Calculated properties

crystal  symmetry  theory  result
tetragonal ZrSiTe  P4/nmm, #129  r²SCAN+rVV10  sum of the 0 K compliance matrix elements S11 and S12 5.58 1/TPa; elastic compliance S13 at 0 K -4.37 1/TPa; elastic compliance S33 at 0 K 34.5 1/TPa
tetragonal BaZn2Sn2  P4/nmm, #129  DFT-r2SCAN  sum of the 0 K compliance matrix elements S11 and S12 12.6 1/TPa; elastic compliance S13 at 0 K -5.57 1/TPa; elastic compliance S33 at 0 K 17.2 1/TPa
orthorhombic BaY2O4  Pnma, #62  DFT-r2SCAN  elastic compliance S11 at 0 K 6.54 1/TPa; elastic compliance S22 at 0 K 4.66 1/TPa; elastic compliance S33 at 0 K 6.38 1/TPa; elastic compliance S12 at 0 K -1.06 1/TPa; elastic compliance S13 at 0 K -2.07 1/TPa; elastic compliance S23 at 0 K -1.52 1/TPa
tetragonal ZrTiAs  I4/mmm, #139  DFT-r2SCAN  sum of the 0 K compliance matrix elements S11 and S12 3.66 1/TPa; elastic compliance S13 at 0 K -1.22 1/TPa; elastic compliance S33 at 0 K 4.61 1/TPa